Compound & Symmetry & Theory & Single-particle level of the hole polaron measured from the VBM [eV] & Hole self-trapping energy [eV] \\
\hline
CaCO$_{3}$ (calcium carbonate) & P$\bar{1}$ & r2SCAN & 2.46 & 1.086 \\
Ho3Al5O12 & Ia-3d & r2SCAN & 2.04 & 0.664 \\